Formula & Case & Method & Remark & Result \\
\hline
titanium–arsenic neutral-atom pair in isolation & lowest electronic state found, relative to the separated-atom limit & scalar-relativistic CCSD(T) & not checked against measurements & potential energy of interaction with the atoms 0.25 Å apart 7872.0 eV; potential energy of interaction with the atoms 0.3 Å apart 5116.8 eV; potential energy of interaction with the atoms 0.35 Å apart 3522.7 eV; potential energy of interaction with the atoms 0.4 Å apart 2511.6 eV; potential energy of interaction with the atoms 0.45 Å apart 1752.6 eV; potential energy of interaction with the atoms 0.5 Å apart 1248.9 eV \\
argon–rhenium neutral-atom pair in isolation & lowest electronic state found, relative to the separated-atom limit & scalar-relativistic r2SCAN & not checked against measurements; lacks spin-orbit coupling, which matters here & potential energy of interaction with the atoms 1 Å apart 141.6 eV; potential energy of interaction with the atoms 1.1 Å apart 91.65 eV; potential energy of interaction with the atoms 1.2 Å apart 60.46 eV; potential energy of interaction with the atoms 1.3 Å apart 40.20 eV; potential energy of interaction with the atoms 1.4 Å apart 26.90 eV; potential energy of interaction with the atoms 1.5 Å apart 18.12 eV \\
an isolated pair of neutral Be and La atoms & lowest electronic state found, relative to the separate atoms & scalar-relativistic CCSD(T) & not checked against measurements & potential energy of interaction with the atoms 0.4 Å apart 906.3 eV; potential energy of interaction with the atoms 0.45 Å apart 675.1 eV; potential energy of interaction with the atoms 0.6 Å apart 299.6 eV; potential energy of interaction with the atoms 0.7 Å apart 183.8 eV; potential energy of interaction with the atoms 0.8 Å apart 118.9 eV; potential energy of interaction with the atoms 0.9 Å apart 80.02 eV \\
an isolated pair of neutral K and Tc atoms & lowest electronic state found, relative to the separate atoms & scalar-relativistic LDA & not checked against measurements & potential energy of interaction with the atoms 0.25 Å apart 8664.4 eV; potential energy of interaction with the atoms 0.3 Å apart 5741.3 eV; potential energy of interaction with the atoms 0.35 Å apart 3969.1 eV; potential energy of interaction with the atoms 0.4 Å apart 2747.3 eV; potential energy of interaction with the atoms 0.45 Å apart 1966.1 eV; potential energy of interaction with the atoms 0.5 Å apart 1448.8 eV \\
vanadium–cobalt neutral-atom pair in isolation & lowest electronic state found, relative to the separated-atom limit & scalar-relativistic MP2 & not checked against measurements & potential energy of interaction with the atoms 0.25 Å apart 6924.9 eV; potential energy of interaction with the atoms 0.3 Å apart 4432.9 eV; potential energy of interaction with the atoms 0.4 Å apart 2116.4 eV; potential energy of interaction with the atoms 0.45 Å apart 1535.7 eV; potential energy of interaction with the atoms 0.5 Å apart 1076.8 eV; potential energy of interaction with the atoms 0.6 Å apart 539.3 eV \\
chlorine–arsenic neutral-atom pair in isolation & lowest electronic state found, relative to the separated-atom limit & scalar-relativistic Hartree-Fock & not checked against measurements & potential energy of interaction with the atoms 1.8 Å apart 0.183 eV; potential energy of interaction with the atoms 2 Å apart -1.416 eV \\
technetium–palladium neutral-atom pair in isolation & lowest electronic state found, relative to the separated-atom limit & scalar-relativistic MP2 & not checked against measurements & potential energy of interaction with the atoms 0.9 Å apart 323.8 eV; potential energy of interaction with the atoms 1 Å apart 194.7 eV; potential energy of interaction with the atoms 1.1 Å apart 118.5 eV; potential energy of interaction with the atoms 1.2 Å apart 72.16 eV; potential energy of interaction with the atoms 1.3 Å apart 43.58 eV; potential energy of interaction with the atoms 1.4 Å apart 25.92 eV \\
boron–bromine neutral-atom pair in isolation & lowest electronic state found, relative to the separated-atom limit & scalar-relativistic Hartree-Fock & not checked against measurements & potential energy of interaction with the atoms 0.9 Å apart 60.59 eV; potential energy of interaction with the atoms 1 Å apart 37.73 eV; potential energy of interaction with the atoms 1.1 Å apart 22.46 eV; potential energy of interaction with the atoms 1.2 Å apart 12.47 eV; potential energy of interaction with the atoms 1.3 Å apart 6.078 eV; potential energy of interaction with the atoms 1.4 Å apart 2.067 eV \\
palladium–silver neutral-atom pair in isolation & lowest electronic state found, relative to the separated-atom limit & scalar-relativistic LDA & not checked against measurements & potential energy of interaction with the atoms 2.4 Å apart -1.875 eV \\
palladium–osmium neutral-atom pair in isolation & lowest electronic state found, relative to the separated-atom limit & scalar-relativistic LDA & not checked against measurements & potential energy of interaction with the atoms 0.4 Å apart 7826.3 eV; potential energy of interaction with the atoms 0.45 Å apart 5411.0 eV; potential energy of interaction with the atoms 0.5 Å apart 3834.0 eV; potential energy of interaction with the atoms 0.6 Å apart 2075.9 eV; potential energy of interaction with the atoms 0.7 Å apart 1186.4 eV; potential energy of interaction with the atoms 0.8 Å apart 687.9 eV \\
lithium–boron neutral-atom pair in isolation & lowest electronic state found, relative to the separated-atom limit & scalar-relativistic LDA & not checked against measurements & potential energy of interaction with the atoms 0.25 Å apart 304.1 eV; potential energy of interaction with the atoms 0.3 Å apart 209.7 eV; potential energy of interaction with the atoms 0.35 Å apart 148.0 eV; potential energy of interaction with the atoms 0.4 Å apart 106.4 eV; potential energy of interaction with the atoms 0.45 Å apart 77.93 eV; potential energy of interaction with the atoms 0.5 Å apart 58.16 eV \\
an isolated pair of neutral Se and Cs atoms & lowest electronic state found, relative to the separate atoms & scalar-relativistic CCSD(T) & not checked against measurements & potential energy of interaction with the atoms 1.3 Å apart 74.41 eV; potential energy of interaction with the atoms 1.4 Å apart 51.05 eV; potential energy of interaction with the atoms 1.5 Å apart 34.91 eV; potential energy of interaction with the atoms 1.6 Å apart 23.84 eV; potential energy of interaction with the atoms 1.8 Å apart 10.90 eV; potential energy of interaction with the atoms 2 Å apart 4.303 eV \\